TaN (space group P-62m), Cd diffusion via vacancies, Ta-site substitutional–vacancy pair, vacancy also on the Ta site by PBEsol on r²SCAN geometries (remark: not checked against measurements; activation energies built on it missed their lab check) -> migration barrier (within the (001) plane) 4.95 eV, upper bound on the migration barrier (in all three dimensions) 5.47 eV, top of the highest hop in which the guest moves (above the lowest guest-vacancy pair) 1.35 eV
ZnO (space group P6_3mc), Sn_Zn at a perfect a-type screw dislocation in the basal plane, Burgers vector 1/3⟨11-20⟩, line along ⟨11-20⟩, core structure: shuffle set, in the middle of a six-membered ring, one defect per 12.9 Å of line by HSE06 on r²SCAN geometries (remark: the same calculation in r2SCAN missed its lab check in Si; the core shifts or is rebuilt, so it depends on the defects' spacing) -> binding energy to the dislocation (positive if they attract, charge +2) 0.45 eV
adsorbed SiH3SiH splitting into adsorbed SiH3 and SiH on tetragonal MoSi2(110) with Mo/Si termination by harmonic transition-state theory on RPBE//rev-vdW-DF2 -> log10 of the forward rate constant in s⁻¹ (200 °C) 6.5, log10 of the forward rate constant in s⁻¹ (300 °C) 7.6, log10 of the forward rate constant in s⁻¹ (400 °C) 8.5, log10 of the backward rate constant in s⁻¹ (300 °C, per site at unit coverages) 8.5
aqueous-phase deprotonation [In(C2H3N3)2(H2O)4]³⁺ → [In(C2H3N3)2(OH)(H2O)3]²⁺ + H⁺, ligand, in any protonation state: 1,2,4-triazole by r²SCAN-D4/SMD//B3LYP-D4 with no outer waters and a literature proton hydration energy (remark: the same calculation in ωB97M-V/SMD missed its lab check; the method's mean absolute error on like measurements is 4.0 log units) -> pKa at 25 °C 0.1
Ti (space group P63/mmc), Sn on Ti's site at the top of the slip by 1/3[-12-10] on (10-10) by PBEsol on r²SCAN geometries (remark: not checked against measurements) -> segregation energy (on the site nearest the fault plane, negative if bound) 0.001 eV, segregation energy (on the lowest site near the fault, negative if bound) -0.195 eV
pristine monoclinic HfO2(-111), surface Hf atom (bonded to H and 6 O; 0.9 Å below the adsorbate-free surface's top heavy atom; one of 2 alike) beside intact adsorbed SiH4, at a coverage of 0.76/nm² by PBEsol ΔSCF on r²SCAN+rVV10 geometries (remark: its lab check passed, but had no case like this; its calibration, in a metal, may not carry over; at best metastable, as a reacted form is lower; less sure for a transition metal in a compound) -> core-level Hf 4f7/2 binding energy (from the vacuum level of the adsorbate-free surface, calibrated to one measured line) 21.13 eV
cubic rocksalt (B1) AlN with boron and lanthanum substituting 4.17% and 4.17% of the cations, respectively, zero pressure, one Al44B2La2N48 SQS by LDA (remark: not checked against measurements) -> lattice constant a 4.097 Å
amorphous Al2O3 (bare surface), one impact of a neutral 25 eV Ar atom, normal incidence, aimed at a point 0.1 Å from the middle of the widest gap between the top atoms, trajectory passing 0.60 Å from O 1.6 Å below the top and 1.78 Å from Al 1.7 Å below the top, slab at 0 K, depth measured down from the host's highest atom, negative above it by r²SCAN molecular dynamics (remark: the total energy wasn't well conserved; one trajectory, not a mean; a learned potential made the glass) -> kinetic energy of the slab (at 45.1 fs) 8.48 eV, kinetic energy of the slab (at 86.9 fs) 9.97 eV, kinetic energy of the slab (at 137.7 fs) 8.29 eV, kinetic energy of the slab (at 173.8 fs) 9.47 eV, kinetic energy of the slab (at 189.9 fs) 9.57 eV, kinetic energy of the slab (at 221.6 fs) 8.32 eV